DFT results

compound	symmetry	theory	cell volume per atom [Å³ per atom]
rhombohedral ordered Mg0.6Cd0.4Se	No. 166	PBEsol	21.1